Relaxed structures from a DFT study of Al(acac) adsorbed on Al-terminated Ni2Al3(10-11)

They can include metastable forms and reference structures, such as a clean host or a free molecule. Learned potentials proposed many of the starting structures, and made any amorphous part.

A slab (Al61C5H7Ni30O2), relaxed in rev-vdW-DF2 with the first 50 atoms held:
105
Lattice="11.7163 0 0 -5.5533 10.3166 0 0 0 25" pbc="T T F"
Al 5.361 1.13 6
Al 1.908 3.193 6
Al -1.546 5.256 6
Al 6.716 7.32 6
Al 3.262 9.383 6
Al 2.685 0.572 6.107
Al 8.154 1.882 6.054
Al -0.769 2.635 6.107
Al 4.7 3.946 6.054
Al 7.493 4.698 6.107
Al 1.246 6.009 6.054
Al 4.039 6.762 6.107
Al -2.208 8.072 6.054
Al 0.585 8.825 6.107
Al 6.055 10.136 6.054
Ni 9.837 0.777 7.418
Ni 6.383 2.841 7.418
Ni 2.929 4.904 7.418
Ni -0.524 6.967 7.418
Ni -3.978 9.031 7.418
Ni 7.162 0.221 7.528
Ni 3.708 2.284 7.528
Ni 0.254 4.348 7.528
Ni -3.2 6.411 7.528
Ni 5.063 8.474 7.528
Al 2.598 0.427 8.839
Al -0.856 2.49 8.839
Al 7.407 4.553 8.839
Al 3.953 6.617 8.839
Al 0.499 8.68 8.839
Al 5.391 1.179 8.892
Al 8.184 1.932 8.946
Al 1.937 3.243 8.892
Al 4.73 3.995 8.946
Al -1.517 5.306 8.892
Al 1.276 6.059 8.946
Al 6.746 7.369 8.892
Al -2.178 8.122 8.946
Al 3.292 9.433 8.892
Al 6.085 10.185 8.946
Ni 7.074 0.074 10.257
Ni 3.62 2.138 10.257
Ni 0.166 4.201 10.257
Ni -3.287 6.264 10.257
Ni 4.975 8.328 10.257
Ni 0.945 1.582 10.366
Ni 9.207 3.645 10.366
Ni 5.753 5.708 10.366
Ni 2.299 7.771 10.366
Ni -1.155 9.835 10.366
Al 4.672 3.855 11.636
Al 1.202 5.915 11.647
Al -2.257 8.007 11.649
Al 6.003 10.07 11.633
Al 2.602 0.455 11.715
Al 8.097 1.794 11.654
Al 7.422 4.587 11.735
Al -1.484 5.373 11.722
Al 3.976 6.63 11.716
Al 6.767 7.432 11.743
Al 0.513 8.711 11.713
Al 3.324 9.471 11.73
Al 5.405 1.213 11.798
Al -0.82 2.547 11.769
Al 1.98 3.271 11.772
Ni 9.882 0.832 13.199
Ni 9.093 3.473 13.171
Ni 5.649 5.492 13.248
Ni -0.467 7.07 13.246
Ni 2.193 7.57 13.178
Ni -1.26 9.667 13.241
Ni 0.799 1.404 13.266
Ni 6.447 2.904 13.261
Ni 2.964 4.984 13.259
Ni -3.916 9.132 13.258
Al 2.757 0.73 14.442
Al 4.473 3.595 14.379
Al -1.537 5.229 14.386
Al 6.732 7.292 14.418
Al -2.372 7.784 14.417
Al 3.263 9.339 14.397
Al 5.874 9.836 14.389
Al 8.087 1.62 14.493
Al 1.761 3.234 14.469
Al 1.086 5.786 14.451
Al 4.085 6.808 14.467
Al 0.653 8.894 14.464
Al 5.425 1.111 14.56
Al 7.502 4.679 14.578
Al -0.906 2.558 14.686
O 8.469 1.883 16.293
O 7.491 4.339 16.428
C 9.824 2.421 16.573
Al 6.81 2.553 16.943
H 10.597 0.445 17.046
C 8.691 4.658 17.093
C -1.994 3.774 17.157
H -3.39 6.774 17.186
C 10.516 1.441 17.514
H -1.119 4.104 17.726
H -0.183 1.791 17.753
C -3.095 5.942 17.849
H -2.131 6.184 18.316
H 9.954 1.321 18.456
H 7.851 5.871 18.637

A slab (Al61C5H7Ni30O2), relaxed in rev-vdW-DF2 with the first 50 atoms held:
105
Lattice="11.7163 0 0 -5.5533 10.3166 0 0 0 25" pbc="T T F"
Al 5.361 1.13 6
Al 1.908 3.193 6
Al -1.546 5.256 6
Al 6.716 7.32 6
Al 3.262 9.383 6
Al 2.685 0.572 6.107
Al 8.154 1.882 6.054
Al -0.769 2.635 6.107
Al 4.7 3.946 6.054
Al 7.493 4.698 6.107
Al 1.246 6.009 6.054
Al 4.039 6.762 6.107
Al -2.208 8.072 6.054
Al 0.585 8.825 6.107
Al 6.055 10.136 6.054
Ni 9.837 0.777 7.418
Ni 6.383 2.841 7.418
Ni 2.929 4.904 7.418
Ni -0.524 6.967 7.418
Ni -3.978 9.031 7.418
Ni 7.162 0.221 7.528
Ni 3.708 2.284 7.528
Ni 0.254 4.348 7.528
Ni -3.2 6.411 7.528
Ni 5.063 8.474 7.528
Al 2.598 0.427 8.839
Al -0.856 2.49 8.839
Al 7.407 4.553 8.839
Al 3.953 6.617 8.839
Al 0.499 8.68 8.839
Al 5.391 1.179 8.892
Al 8.184 1.932 8.946
Al 1.937 3.243 8.892
Al 4.73 3.995 8.946
Al -1.517 5.306 8.892
Al 1.276 6.059 8.946
Al 6.746 7.369 8.892
Al -2.178 8.122 8.946
Al 3.292 9.433 8.892
Al 6.085 10.185 8.946
Ni 7.074 0.074 10.257
Ni 3.62 2.138 10.257
Ni 0.166 4.201 10.257
Ni -3.287 6.264 10.257
Ni 4.975 8.328 10.257
Ni 0.945 1.582 10.366
Ni 9.207 3.645 10.366
Ni 5.753 5.708 10.366
Ni 2.299 7.771 10.366
Ni -1.155 9.835 10.366
Al 4.665 3.863 11.643
Al 1.184 5.932 11.645
Al -2.257 7.988 11.648
Al 2.612 0.432 11.701
Al 8.102 1.784 11.683
Al -0.856 2.489 11.686
Al 1.977 3.297 11.724
Al 7.414 4.561 11.697
Al 3.972 6.663 11.717
Al 0.514 8.706 11.725
Al 3.316 9.486 11.729
Al 5.984 10.031 11.709
Al 5.414 1.229 11.759
Al -1.506 5.34 11.804
Al 6.784 7.412 11.774
Ni 0.873 1.418 13.141
Ni 9.882 0.867 13.223
Ni 9.113 3.47 13.208
Ni 3.015 4.995 13.231
Ni 5.636 5.561 13.178
Ni 2.176 7.573 13.204
Ni -1.259 9.631 13.2
Ni 6.482 2.916 13.298
Ni -0.496 7.041 13.307
Ni -3.978 9.159 13.321
Al 2.759 0.64 14.44
Al 5.414 1.088 14.439
Al -0.644 2.671 14.439
Al 1.994 3.168 14.38
Al 4.598 3.693 14.417
Al 7.532 4.871 14.411
Al 1.078 5.668 14.401
Al -2.453 7.757 14.397
Al 3.288 9.383 14.39
Al 4.024 6.801 14.505
Al 6.564 7.431 14.47
Al 0.635 8.874 14.48
Al 8.094 1.706 14.608
Al -1.554 5.215 14.584
Al 5.945 10.148 14.725
O -0.657 2.252 16.263
O 8.429 2.006 16.449
C 11.205 0.809 16.602
Al 9.692 3.435 16.791
H 1.607 1.051 17.041
C 9.967 0.323 17.247
C 8.716 0.839 17.197
H 6.683 0.165 17.32
C 0.69 0.688 17.534
H -4.704 9.952 17.815
H 4.532 9.741 17.861
C 7.545 0.353 17.982
H 0.548 1.28 18.455
H 2.234 9.744 18.52
H 7.233 1.119 18.712

A slab (Al61C5H7Ni30O2), relaxed in rev-vdW-DF2 with the first 50 atoms held:
105
Lattice="11.7163 0 0 -5.5533 10.3166 0 0 0 25" pbc="T T F"
Al 5.361 1.13 6
Al 1.908 3.193 6
Al -1.546 5.256 6
Al 6.716 7.32 6
Al 3.262 9.383 6
Al 2.685 0.572 6.107
Al 8.154 1.882 6.054
Al -0.769 2.635 6.107
Al 4.7 3.946 6.054
Al 7.493 4.698 6.107
Al 1.246 6.009 6.054
Al 4.039 6.762 6.107
Al -2.208 8.072 6.054
Al 0.585 8.825 6.107
Al 6.055 10.136 6.054
Ni 9.837 0.777 7.418
Ni 6.383 2.841 7.418
Ni 2.929 4.904 7.418
Ni -0.524 6.967 7.418
Ni -3.978 9.031 7.418
Ni 7.162 0.221 7.528
Ni 3.708 2.284 7.528
Ni 0.254 4.348 7.528
Ni -3.2 6.411 7.528
Ni 5.063 8.474 7.528
Al 2.598 0.427 8.839
Al -0.856 2.49 8.839
Al 7.407 4.553 8.839
Al 3.953 6.617 8.839
Al 0.499 8.68 8.839
Al 5.391 1.179 8.892
Al 8.184 1.932 8.946
Al 1.937 3.243 8.892
Al 4.73 3.995 8.946
Al -1.517 5.306 8.892
Al 1.276 6.059 8.946
Al 6.746 7.369 8.892
Al -2.178 8.122 8.946
Al 3.292 9.433 8.892
Al 6.085 10.185 8.946
Ni 7.074 0.074 10.257
Ni 3.62 2.138 10.257
Ni 0.166 4.201 10.257
Ni -3.287 6.264 10.257
Ni 4.975 8.328 10.257
Ni 0.945 1.582 10.366
Ni 9.207 3.645 10.366
Ni 5.753 5.708 10.366
Ni 2.299 7.771 10.366
Ni -1.155 9.835 10.366
Al -2.24 7.987 11.615
Al 5.994 10.061 11.636
Al 2.624 0.466 11.705
Al 5.424 1.233 11.732
Al 8.094 1.791 11.679
Al -0.848 2.502 11.698
Al 4.641 3.841 11.696
Al 7.396 4.538 11.674
Al 1.187 5.928 11.653
Al 3.963 6.639 11.724
Al 6.774 7.424 11.732
Al 0.517 8.704 11.728
Al 1.956 3.291 11.775
Al -1.503 5.336 11.834
Al 3.322 9.471 11.756
Ni 0.853 1.409 13.175
Ni 9.113 3.484 13.183
Ni 5.64 5.546 13.179
Ni 2.188 7.578 13.201
Ni -3.946 9.156 13.206
Ni -1.279 9.629 13.176
Ni 9.852 0.875 13.283
Ni 6.451 2.935 13.272
Ni 3.013 4.958 13.315
Ni -0.467 7.039 13.308
Al -2.459 7.723 14.315
Al 5.338 1.114 14.381
Al -0.708 2.69 14.437
Al 7.585 4.901 14.376
Al 1.092 5.699 14.422
Al 6.633 7.394 14.398
Al 3.226 9.375 14.435
Al 5.895 9.927 14.409
Al 2.723 0.593 14.477
Al 1.979 3.131 14.48
Al 4.054 6.811 14.503
Al 0.606 8.891 14.485
Al 8.034 1.707 14.579
Al 4.662 3.781 14.64
Al -1.515 5.212 14.68
O 7.748 4.784 16.241
O 7.944 2.146 16.427
Al 6.525 3.438 16.619
C -2.517 4.893 16.571
H 9.805 0.331 17.077
C 9.167 2.386 17.079
C 9.706 3.631 17.135
H -2.728 6.992 17.081
C -2.362 6.057 17.538
H -1.073 3.72 17.692
C 9.706 1.181 17.774
H -1.302 6.198 17.802
H 10.687 1.389 18.221
H -2.936 5.89 18.467
H 9.012 0.858 18.569

A slab (Al61C5H7Ni30O2), relaxed in rev-vdW-DF2 with the first 50 atoms held:
105
Lattice="11.7163 0 0 -5.5533 10.3166 0 0 0 25" pbc="T T F"
Al 5.361 1.13 6
Al 1.908 3.193 6
Al -1.546 5.256 6
Al 6.716 7.32 6
Al 3.262 9.383 6
Al 2.685 0.572 6.107
Al 8.154 1.882 6.054
Al -0.769 2.635 6.107
Al 4.7 3.946 6.054
Al 7.493 4.698 6.107
Al 1.246 6.009 6.054
Al 4.039 6.762 6.107
Al -2.208 8.072 6.054
Al 0.585 8.825 6.107
Al 6.055 10.136 6.054
Ni 9.837 0.777 7.418
Ni 6.383 2.841 7.418
Ni 2.929 4.904 7.418
Ni -0.524 6.967 7.418
Ni -3.978 9.031 7.418
Ni 7.162 0.221 7.528
Ni 3.708 2.284 7.528
Ni 0.254 4.348 7.528
Ni -3.2 6.411 7.528
Ni 5.063 8.474 7.528
Al 2.598 0.427 8.839
Al -0.856 2.49 8.839
Al 7.407 4.553 8.839
Al 3.953 6.617 8.839
Al 0.499 8.68 8.839
Al 5.391 1.179 8.892
Al 8.184 1.932 8.946
Al 1.937 3.243 8.892
Al 4.73 3.995 8.946
Al -1.517 5.306 8.892
Al 1.276 6.059 8.946
Al 6.746 7.369 8.892
Al -2.178 8.122 8.946
Al 3.292 9.433 8.892
Al 6.085 10.185 8.946
Ni 7.074 0.074 10.257
Ni 3.62 2.138 10.257
Ni 0.166 4.201 10.257
Ni -3.287 6.264 10.257
Ni 4.975 8.328 10.257
Ni 0.945 1.582 10.366
Ni 9.207 3.645 10.366
Ni 5.753 5.708 10.366
Ni 2.299 7.771 10.366
Ni -1.155 9.835 10.366
Al -2.24 7.987 11.615
Al 5.994 10.061 11.636
Al 2.623 0.466 11.705
Al 5.424 1.233 11.731
Al 8.094 1.791 11.679
Al -0.849 2.502 11.698
Al 4.64 3.841 11.696
Al 7.396 4.538 11.674
Al 1.187 5.928 11.653
Al 3.962 6.639 11.724
Al 6.774 7.424 11.732
Al 0.517 8.704 11.728
Al 1.956 3.291 11.775
Al -1.503 5.336 11.834
Al 3.322 9.471 11.756
Ni 0.852 1.409 13.175
Ni 9.113 3.484 13.183
Ni 5.639 5.546 13.178
Ni 2.188 7.579 13.201
Ni -3.947 9.156 13.206
Ni -1.28 9.629 13.176
Ni 9.851 0.875 13.284
Ni 6.45 2.936 13.272
Ni 3.012 4.959 13.314
Ni -0.467 7.039 13.308
Al -2.46 7.723 14.314
Al 5.337 1.114 14.381
Al -0.709 2.689 14.438
Al 7.585 4.903 14.375
Al 1.092 5.7 14.422
Al 6.631 7.395 14.398
Al 3.225 9.376 14.436
Al 5.894 9.928 14.41
Al 2.723 0.593 14.477
Al 1.978 3.131 14.48
Al 4.053 6.81 14.503
Al 0.605 8.891 14.484
Al 8.033 1.708 14.58
Al 4.66 3.781 14.639
Al -1.515 5.211 14.681
O 7.746 4.788 16.24
O 7.936 2.15 16.427
Al 6.521 3.444 16.616
C -2.519 4.894 16.57
H 9.79 0.331 17.087
C 9.157 2.388 17.083
C 9.699 3.632 17.138
H -2.724 6.995 17.075
C -2.362 6.06 17.535
H -1.081 3.719 17.699
C 9.688 1.183 17.783
H -1.302 6.198 17.801
H 10.667 1.387 18.237
H -2.939 5.896 18.463
H 8.987 0.862 18.573

A slab (Al61C5H7Ni30O2), relaxed in rev-vdW-DF2 with the first 50 atoms held:
105
Lattice="11.7163 0 0 -5.5533 10.3166 0 0 0 25" pbc="T T F"
Al 5.361 1.13 6
Al 1.908 3.193 6
Al -1.546 5.256 6
Al 6.716 7.32 6
Al 3.262 9.383 6
Al 2.685 0.572 6.107
Al 8.154 1.882 6.054
Al -0.769 2.635 6.107
Al 4.7 3.946 6.054
Al 7.493 4.698 6.107
Al 1.246 6.009 6.054
Al 4.039 6.762 6.107
Al -2.208 8.072 6.054
Al 0.585 8.825 6.107
Al 6.055 10.136 6.054
Ni 9.837 0.777 7.418
Ni 6.383 2.841 7.418
Ni 2.929 4.904 7.418
Ni -0.524 6.967 7.418
Ni -3.978 9.031 7.418
Ni 7.162 0.221 7.528
Ni 3.708 2.284 7.528
Ni 0.254 4.348 7.528
Ni -3.2 6.411 7.528
Ni 5.063 8.474 7.528
Al 2.598 0.427 8.839
Al -0.856 2.49 8.839
Al 7.407 4.553 8.839
Al 3.953 6.617 8.839
Al 0.499 8.68 8.839
Al 5.391 1.179 8.892
Al 8.184 1.932 8.946
Al 1.937 3.243 8.892
Al 4.73 3.995 8.946
Al -1.517 5.306 8.892
Al 1.276 6.059 8.946
Al 6.746 7.369 8.892
Al -2.178 8.122 8.946
Al 3.292 9.433 8.892
Al 6.085 10.185 8.946
Ni 7.074 0.074 10.257
Ni 3.62 2.138 10.257
Ni 0.166 4.201 10.257
Ni -3.287 6.264 10.257
Ni 4.975 8.328 10.257
Ni 0.945 1.582 10.366
Ni 9.207 3.645 10.366
Ni 5.753 5.708 10.366
Ni 2.299 7.771 10.366
Ni -1.155 9.835 10.366
Al 8.108 1.801 11.644
Al 1.195 5.939 11.648
Al 6.018 10.054 11.617
Al 2.608 0.45 11.706
Al 5.424 1.24 11.729
Al -0.833 2.517 11.697
Al 1.955 3.308 11.744
Al 4.649 3.863 11.67
Al 7.416 4.588 11.73
Al 3.956 6.631 11.723
Al -2.26 7.975 11.659
Al 3.339 9.471 11.747
Al -1.486 5.345 11.765
Al 6.762 7.41 11.751
Al 0.538 8.725 11.76
Ni 9.913 0.876 13.212
Ni 0.826 1.377 13.205
Ni 9.111 3.487 13.174
Ni 5.629 5.503 13.242
Ni -3.935 9.093 13.234
Ni -1.248 9.674 13.152
Ni 6.436 2.915 13.263
Ni 3 4.978 13.292
Ni -0.5 7.043 13.269
Ni 2.169 7.58 13.254
Al 5.828 9.771 14.346
Al 5.466 1.052 14.421
Al 8.071 1.679 14.42
Al -0.713 2.742 14.437
Al 1.918 3.151 14.412
Al 1.054 5.687 14.404
Al 6.785 7.25 14.434
Al 3.149 9.445 14.415
Al 2.682 0.562 14.487
Al 4.541 3.616 14.529
Al 7.498 4.682 14.522
Al -1.628 5.291 14.466
Al 4.102 6.894 14.465
Al -2.311 7.942 14.518
Al 0.517 8.747 14.625
O 5.455 0.686 16.285
O 2.806 0.441 16.375
C 0.027 9.548 16.532
Al 4.093 1.897 16.785
H -4.599 8.928 16.947
C -1.254 8.95 16.949
C -2.516 9.48 16.888
H 2.068 9.766 17.223
H -1.171 7.98 17.45
C -3.703 8.907 17.59
C 1.115 9.347 17.58
H 1.268 8.274 17.78
H -3.524 7.871 17.909
H -3.929 9.521 18.479
H 0.852 9.846 18.529
